Formula & System & Theory & Remark & Reactant complex energy with respect to the isolated molecule and the empty glass [eV] \\
\hline
borophosphosilicate glass with a 3:2:14 molar ratio of boron to phosphorus to silicon (model composition Si$_{28}$B$_6$P$_4$O$_{75}$) & reaction P-O + HCl → P-Cl + H-O of one molecule with one P-O bond, one representative 1.56 Å P–O bond in a 147° P–O–Si linkage, with 4 O ligands on the attacked P and 1 P and 1 Si on the leaving O & PBE0-D3(BJ) on r²SCAN+rVV10 geometries & not checked against measurements; the glass is a bond-switching model & 0.08 \\
amorphous phase of La$_2$Si$_2$O$_7$ & reaction La-O + CH3OH → La-OCH3 + H-O of one molecule with one La-O bond, one representative scissile bond (2.74 Å), attacked La centre bound to 7 O, leaving-group O bound to 4 La at 94°, 105° and 133° to the scissile bond & r²SCAN on r²SCAN+rVV10 geometries & not checked against measurements; a learned potential made the glass; other bonds change too; the search is unsure in glasses with a metal & 1.92 \\
amorphous phase of GeSe$_2$ & reaction Ge-Se + H2O → Ge-OH + H-Se of one molecule with one Ge-Se bond, single typical site: bond length 2.36 Å, Ge under attack with 4 Se neighbors, departing Se with 2 Ge neighbors and a bond angle of 95° & r²SCAN+rVV10 & not checked against measurements; a learned potential made the glass & -0.44 \\
amorphous La2Hf2O7 & reaction Hf-O + NH3 → Hf-NH2 + H-O of one molecule with one Hf-O bond, at one 2.02 Å bond picked as typical, with the attacked Hf bonded to 6 O, and the leaving O to 2 Hf and 1 La at angles of 104° and 138° to the bond & r²SCAN+rVV10 & not checked against measurements; a learned potential made the glass; other bonds change too; the search is unsure in glasses with a metal & 1.06 \\
reduced-density amorphous SiO$_2$ & reaction Si-O + H2 → Si-H + H-O of one molecule with one Si-O bond, single typical site: bond length 1.61 Å, Si under attack with 4 O neighbors, departing O with 2 Si neighbors and a bond angle of 146° & r²SCAN+rVV10 & not checked against measurements; the glass is a bond-switching model & -0.10 \\
amorphous phase of SnO$_2$ & reaction Sn-O + NH3 → Sn-NH2 + H-O of one molecule with one Sn-O bond, representative scissile bond of 2.06 Å, attacked Sn center 5-fold coordinated by O, departing O 3-fold by Sn, angled 119° and 131° from that bond & r²SCAN on r²SCAN+rVV10 geometries & not checked against measurements; a learned potential made the glass; other bonds change too; the search is unsure in glasses with a metal & 2.26 \\
non-crystalline SiO$_2$ with 1 mol of OH per 6 mol of Si (simulation cell Si$_{36}$O$_{75}$H$_6$) & reaction Si-OH + CH3OH → Si-OCH3 + H2O of one molecule with one Si-OH bond, at one 1.61 Å bond selected for a low transition-state energy, attacked Si coordinated by 4 O, leaving O by 1 H and 1 Si, Si–O–H angle 120° & r²SCAN on r²SCAN+rVV10 geometries & not checked against measurements; the glass is a bond-switching model & -0.10 \\
Si$_{40}$C$_{44}$H$_{60}$ model of a-SiC:H at 42 at% H & reaction Si-C + HCl → Si-Cl + H-C of one molecule with one Si-C bond, attack at Si in 4-fold C coordination, breaking a typical 1.88 Å bond to C, which has 2 H and 2 Si nearest neighbors and bond angles of 107°, 108° and 111° with that bond & rev-vdW-DF2 on r²SCAN+rVV10 geometries & not checked against measurements; the glass is a bond-switching model & -0.30 \\
amorphous ZrSiO4 & reaction Si-O + NH3 → Si-NH2 + H-O of one molecule with one Si-O bond, at one 1.64 Å bond picked as typical, with the attacked Si bonded to 4 O, and the leaving O to 2 Si at an angle of 120° to the bond & r²SCAN on r²SCAN+rVV10 geometries & not checked against measurements; a learned potential made the glass; other bonds change too; the search is unsure in glasses with a metal & -0.30 \\
organosilicate glass (SiCOH) with 25% of its bridges as Si-CH$_2$-Si (Si$_{32}$C$_{16}$O$_{48}$H$_{32}$ model) & reaction Si-O + CH3OH → Si-OCH3 + H-O of one molecule with one Si-O bond, single typical site: bond length 1.62 Å, Si under attack with 4 O neighbors, departing O with 2 Si neighbors and a bond angle of 128° & r²SCAN+rVV10 & not checked against measurements; the glass is a bond-switching model & -0.59 \\
glassy phosphosilicate network of composition Si$_{32}$P$_4$O$_{74}$ with 0.125 P atoms per Si & reaction P=O + HCl → P(Cl)-OH of one molecule with one P=O bond, at one representative 1.45 Å bond, attacked P with P–O bond lengths of 1.45, 1.57, 1.58 and 1.58 Å, double-bonded O bound to 1 P & r²SCAN+rVV10 & not checked against measurements; the glass is a bond-switching model & -0.22 \\
amorphous phase of As$_2$Se$_3$ & reaction As-Se + HCl → As-Cl + H-Se of one molecule with one As-Se bond, breaking one 2.42 Å bond, chosen for its low saddle-point energy, between an attacked As with 3 Se ligands and a leaving Se linking 2 As at an angle of 105° & r²SCAN+rVV10 & not checked against measurements; a learned potential made the glass & -0.37 \\
amorphous LaAlO3 & reaction Al-O + NH3 → Al-NH2 + H-O of one molecule with one Al-O bond, at one 1.78 Å bond picked for a low transition state and for a low product, with the attacked Al bonded to 4 O, and the leaving O to 3 Al and 1 La at angles of 91°, 92° and 175° to the bond & r²SCAN on r²SCAN+rVV10 geometries & not checked against measurements; a learned potential made the glass; the search is unsure in glasses with a metal & -0.61 \\
amorphous SiOCN containing 11 atomic percent hydrogen (modeled as Si$_{40}$O$_{40}$N$_{18}$C$_{10}$H$_{14}$) & reaction Si-O + HBr → Si-Br + H-O of one molecule with one Si-O bond, at a typical Si–O–Si linkage of 120°, breaking bond 1.62 Å, target Si bonded to 3 O and 1 N, leaving O to 2 Si & PBE0-D3(BJ) on r²SCAN+rVV10 geometries & not checked against measurements; the glass is a bond-switching model & -0.51 \\
amorphous phase of GeS$_2$ & reaction S-S + NH3 → S-NH2 + H-S of one molecule with one S-S bond, d(S–S) = 2.06 Å for a single typical bond, attacked S: 1 S, 1 Ge, leaving S: 1 S, 1 Ge, 94° to the bond & rev-vdW-DF2 on r²SCAN+rVV10 geometries & not checked against measurements; a learned potential made the glass; other bonds change too; includes a lasting rearrangement of the glass & -0.31 \\
amorphous phase of WO$_3$ & reaction W-O + H2O → W-OH + H-O of one molecule with one W-O bond, at one typical W–O bond of length 1.69 Å, with 5 O on the attacked W and 1 W on the leaving O & r²SCAN on r²SCAN+rVV10 geometries & not checked against measurements; a learned potential made the glass; its cells are open ones, with large voids; the search is unsure in glasses with a metal & -0.50 \\